With r²SCAN+rVV10, we obtain for the etch reaction PbF2(s) + pyridine(g) → PbF2(py)(g) (py = pyridine) of bulk solid PbF₂ (space group Fm-3m) an overall reaction energy per atom removed of 1.58 eV.
Calculations on an O atom (neighbours Ga at 1.83 Å (which has 4 O), Ga at 1.93 Å (5 O), In at 2.11 Å (5 O)) in amorphous In-Ga-O with In:Ga = 1:2 (no defects, quench #7, broadening = 1 eV, energy calibrated to expt. ZnO peak) with r²SCAN with half a core hole (remark: not checked against measurements; a learned potential made the glass) yield an O K-edge absorption cross section at the 1st of 4 peaks of 1.07 Mb, an O K-edge absorption cross section at the 2nd of 4 peaks of 0.87 Mb, an O K-edge absorption cross section at the 3rd of 4 peaks of 1.00 Mb and an O K-edge absorption cross section at the 4th of 4 peaks of 0.56 Mb.